First-principles data

Sb4Se4Br3Cl [P3m1] / PET-OMat-S+D3(BJ) (machine-learned potential) / K_0: 21 GPa
Hf2Ti3NbN6 [P-6m2] / PET-OMAD-S (machine-learned potential) / K_0: 257 GPa
Nb2Pb [I4/mmm] / LDA / K_0: 162 GPa
Zr4AsO2S [P-6m2] / MACE-MPA-0 (machine-learned potential) / K_0: 163 GPa
LaPtSbO6 [P312] / PBEsol / K_0: 147 GPa
BeZn2S3 [P3m1] / PBEsol / K_0: 84 GPa
Na4SrP2 [R-3m] / PBEsol / K_0: 32 GPa
Sr6AsN [C2/m] / PET-MAD-S 1.6 (machine-learned potential) / K_0: 20 GPa
BaSr3SbBr5 [Imm2] / PBEsol / K_0: 24 GPa
MgZrFe4 [F-43m] / PET-OMat-S (machine-learned potential) / K_0: 102 GPa
Pt2CuZn5 [I4/mmm] / PBEsol / K_0: 160 GPa
HfCo2B2 [I4/mmm] / PBEsol / K_0: 267 GPa
Ti2ZrC [P63/mmc] / HSE06 / K_0: 135 GPa
Nb2AlMo [P4/mmm] / MACE-MPA-0 (machine-learned potential) / K_0: 166 GPa
SrAl2S4 [I422] / PET-OMAD-S (machine-learned potential) / K_0: 39 GPa
Ta2VGeSi5 [C2] / PBEsol / K_0: 187 GPa
VPd [P4/mmm] / LDA / K_0: 239 GPa
TiPdGe [P63/mmc] / PET-OMAD-S (machine-learned potential) / K_0: 161 GPa
Pb2Ca2IBr7 [Cm] / PET-OMat-S+D3(BJ) (machine-learned potential) / K_0: 14 GPa
Al5N3P2 [R3m] / PET-MAD-S 1.6 (machine-learned potential) / K_0: 135 GPa
Sn3PbCl8 [Cm] / PBEsol / K_0: 19 GPa
Mg2CdZnTe4 [Pmm2] / PBEsol / K_0: 40 GPa
La4Sb2S3 [P-3m1] / HSE06+D3(BJ) / K_0: 44 GPa
Pb3Cd2S2Se3 [R3m] / LDA / K_0: 69 GPa